First-principles data

At the ωB97M(2)//PBE0-D3(BJ) level, gaseous [MoBr4]2 (remark: a ground state's spin is unsure) shows an energy of the broken-symmetry singlet relative to the quintet of 1.7 kJ/mol.